Simulation summary

Q: What does LDA+U give for TiSiO4 (Cmmm) (remark: without LO-TO splitting)?
A: The highest phonon wavenumber at q = 0 (without LO–TO splitting) is 872 cm-1.

Q: What does DFT-r2SCAN give for Al3P2As (Cm) (on the lattice of Ga3P2As) (remark: doubtful)?
A: The m_e* is 0.32 m_0.